Calculated properties

Crystal	System	Theory	Remark	FM slab spin moment difference, coated minus uncoated [μB per molecule]
bare Ni(111)	ordered monolayer of the phosphonic acid C12H27O3P (R-PO(OH)2 → RPO3H* + ½ H2, R = dodecyl), 3.21 molecules per nm², 1 per cell	optB88-vdW on rev-vdW-DF2 geometries	not checked against measurements; uncertain by about 0.2 μB	0.3